LaYPd2 (P4/mmm), neutral Pd-on-Y antisite, 32-atom cell, from the pure elements by DFT-PBEsol (remark: doubtful) => formation energy 0.86 eV
PuZn₂ (Fd-3m) by DFT (LDA) (remark: doubtful: it includes the strain energy of another functional's geometry) => E_form -0.16 eV atom⁻¹
orthorhombic LaTaO₄, Bi incorporated on the Ta sublattice, sublattice concentration 1/4 by DFT-HSE06 => lattice parameter a 3.971 Å, unit-cell edge length b 14.89 Å, c-axis length 5.654 Å, ⟨d_NN⟩ (dopant site, 6-fold coordination) 2.067 Å, lattice volume change on a per-atom basis 1.750 %
Cu3In2 (P-3m1) by MS1 => D(E) averaged from about 0.4 eV below to about 0.4 eV above E_F 0.230 states/eV per atom
LaRhPF (P4/nmm), (100) surface, 7.8 Å film by r²SCAN+SOC => D(E) averaged from about 0.2 eV below to about 0.2 eV above E_F 0.318 states/eV per atom
(100) KLi₂SbSe₄ surface (I-42m), 10.5 Å thick film by HSE12 => computed energy band gap 2.82 eV
Sr6GeN2 (C2/m), (010) surface, 5.3 Å film by DFT-r2SCAN => surface energy γ 0.37 J m-2
Ta₅Te₂ (I4/mmm) by rVV10 => lowest optical phonon frequency at Γ (imaginary shown as negative) 36.15 cm^-1